{"formula": "CsGa3(SeO3)2F6", "sg": "P6_3mc", "xc": "DFT-r2SCAN", "nearest-neighbour bond length d(Se–O) [Å]": 1.70, "nearest-neighbour bond length d(Ga–O) [Å]": 1.89, "nearest-neighbour bond length d(Ga–F) [Å]": 1.93, "nearest-neighbour bond length d(Cs–F) [Å]": 3.17}
{"formula": "LiTl3Th2Te6", "sg": "C2/m", "xc": "r²SCAN+rVV10", "nearest-neighbour bond length d(Th–Te) [Å]": 3.12, "nearest-neighbour bond length d(Li–Te) [Å]": 3.13, "nearest-neighbour bond length d(Tl–Te) [Å]": 3.42}
{"formula": "RbPO3 (rubidium metaphosphate)", "sg": "Cmcm", "xc": "DFT-r2SCAN", "nearest-neighbour bond length d(P–O) [Å]": 1.49, "nearest-neighbour bond length d(Rb–O) [Å]": 2.96}
{"formula": "Rb3Cd2Cl4F3", "sg": "Imm2", "xc": "r²SCAN+rVV10", "nearest-neighbour bond length d(Cd–F) [Å]": 2.22, "nearest-neighbour bond length d(Cd–Cl) [Å]": 2.56, "nearest-neighbour bond length d(Rb–F) [Å]": 2.87, "nearest-neighbour bond length d(Rb–Cl) [Å]": 3.21}